First-principles data

Formula; Space group; Case; Theory; Remark; Q at fixed vacancy concentration [eV]
tantalum nitride (TaN); No. 189; vacancy-mediated Co diffusion, substitutional on the Ta site, paired with V_Ta; PBEsol on r2SCAN geometries; "the same calculation in r2SCAN missed its lab check; may not be converged with the cell's size; a lower path may be missing"; 3.71